Computed values

Formula  Space group  Case  Method  Remark  Unpaired electron number in the q = +2 state  Unpaired electron number in the q = +1 state  Local magnetic moment on the Au atom in charge state +1, within its PAW sphere [μB]
wurtzite InN  P63mc  Au on In's site  r2SCAN meta-GGA  the spin is unsure  0.0  3  0.73